Computed values

RbNiSe$_{2}$ (space group #15)
functional: PBEsol
average nearest-neighbor distance at the 4-coordinate Ni site: 2.283 angstrom